Mo occupying Cu sites at the (211) twin boundary of θ-CuAl2, area per solute atom of 0.74 nm²
functional: RPBE
remark: not checked against measurements; may depend strongly on the coverage
Rice-Wang change in the work of separation per solute atom (negative if embrittling) (solute at its most stable site on either fracture surface): 0.07 eV

unsupported slab model of β-Ga2O3(001) built from 6 cation layers of the C2/m crystal, Miller-indexed on a 12.2 × 3.0 × 5.8 Å cell, 2×1 surface supercell, 2 × (O → NH) on each face per 37 Å² cell
functional: one-shot HSE06 on r2SCAN+rVV10 orbitals and geometries
remark: not checked against measurements
surface energy (mean of both faces, relative to the crystal and free NH3 and H2O at 0 K): 1.5 J/m2
energy relative to the bulk β (C2/m) phase and free NH3 and H2O at 0 K: 291.2 meV per cation
energy change from the bare film (per O replaced by NH, taking up NH3 and giving off H2O, negative if favorable): 0.065 eV

diamond cubic elemental silicon, complex of antimony at a substitutional site and selenium at a substitutional site, charge 0, spin 1/2, about C3v symmetry, nucleus: Si with 4 Si at 2.35 to 2.36 Å, 3.86 Å from the atom with the most spin, mean of 3 alike
functional: DD-PBE0 on HSE06 geometries
remark: probably depends on the cell's size; the isotropic part lacks core polarization
isotropic ²⁹Si hyperfine coupling a: -12.9 MHz
axial ²⁹Si hyperfine coupling b (A∥ = a + 2b): -0.73 MHz

O vacancy near the interface of SiO2 on Si3N4 (model 2), a-SiO2 side, 0.6 Å from interface 1, site with 2 Si nearest neighbors
functional: HSE06
remark: one site in one model; this method missed its lab check
effective correlation energy U (charge +1): -0.19 eV
effective correlation energy U (charge 0): 2.77 eV
effective correlation energy U (charge -1): 1.24 eV

polar orthorhombic hafnium(IV) oxide (space group Pca21, orthorhombic), complex of a titanium-for-hafnium substitution and hydrogen at an interstitial site, charge +2, spin 1/2, about C1 symmetry, nucleus: O with 1 Ti at 1.89 Å and 2 Hf at 2.23 to 2.55 Å, 2.23 Å from the atom with the most spin
functional: DD-PBE0 on HSE06 geometries
remark: the electron may be partly the host's own
isotropic ¹⁷O hyperfine coupling a: -47.8 MHz
axial ¹⁷O hyperfine coupling b (A∥ = a + 2b): -71.9 MHz
quadrupole coupling eQVzz/h of ¹⁷O: -6.60 MHz
net spin on the atom (in its Voronoi cell): 0.454 electrons

Si-O scission by OH⁻(aq) in SiF3-OGa(OH)2(H2O) (Ga silicate cluster), 3 additional explicit water molecules, 1 M etchant, associative mechanism
functional: LC-ωPBE-D3(BJ)/SMD//B3LYP-D4
remark: this method missed its lab check; the change with temperature is unreliable; the vibrations don't confirm a saddle; the metal has fewer neighbors than in many solids, so may react far more easily than its film; the metal may hold too few waters; forms with a further bridge, which can be much lower, were left out
log10 of the Eyring rate per bond in s⁻¹ (80 °C, 1 mol/L of etchant): 7.7

initially bare Al(110), then modified (added Cl: 4.4 per nm²), recoil ejection of Cl from the surface, kick along the outward normal to the Cl atom, which has 1 Cl-Al bond to the surface and is outermost, 0.90 nm² cell at 0 K, one trajectory after a recoil of 4.973 eV
functional: r2SCAN molecular dynamics
rise of the Cl (at 116.24 fs): 3.56 Å

the reaction Si2H6* → SiH3SiH2* + H* on Ir(211) precovered with 12.8 F per nm², 1.09 nm² cell
functional: rev-vdW-DF2
remark: this method missed its lab check on clean surfaces' barriers; the layer rearranges into a higher form than its reference, and a lower one may exist; an adsorbate has partly split; an adsorbed state may be short-lived; the barrier may be too low, as DFT didn't follow the whole path; an earlier saddle may be higher
reverse activation barrier from the separately adsorbed products: 1.41 eV